At the r2SCAN+rVV10 level, polar orthorhombic (Pca21) ZrO2 with Ba on 6.25% of the cation sites and compensating vacancies on 3.12% of the O sites ((111) film at 0% biaxial strain, one quasi-random Zr30Ba2O62 cell, single domain, axis 1 the long one and 3 along the polarization as counted from fluorite) (remark: not checked against measurements) shows an elastic stiffness C44 of 82 GPa, an elastic stiffness C55 of 76 GPa and an elastic stiffness C66 of 99 GPa.
At the LDA level, polar orthorhombic (Pca21) ZrO2 with Ga on 6.25% of the cation sites and compensating vacancies on 1.56% of the O sites ((001) film at -3% biaxial strain, one quasi-random Zr30Ga2O63 cell, single domain, axis 1 the long one and 3 along the polarization as counted from fluorite) (remark: not checked against measurements) shows an elastic stiffness C44 of 72 GPa, an elastic stiffness C55 of 77 GPa and an elastic stiffness C66 of 127 GPa.
According to PBEsol, polar orthorhombic HfO₂ (space group 29) with cation-site Ca at 6.25% and compensating O vacancies on 3.12% of the O sublattice (ε_biax = +2%, (001) film, one Hf₃₀Ca₂O₆₂ SQS, monodomain, axes: 1 long, 3 along P (P = 0 in fluorite)) (remark: not checked against measurements) has an elastic stiffness C44 of 77 GPa, an elastic stiffness C55 of 58 GPa and an elastic stiffness C66 of 90 GPa.
According to r2SCAN+rVV10, polar orthorhombic (Pca21) ZrO2 with Y on 6.25% of the cation sites and F on 3.12% of the anion sites (stress-free, one quasi-random Zr30Y2O62F2 cell, single domain, axis 1 the long one and 3 along the polarization as counted from fluorite) (remark: not checked against measurements) has an elastic stiffness C44 of 85 GPa, an elastic stiffness C55 of 85 GPa and an elastic stiffness C66 of 119 GPa.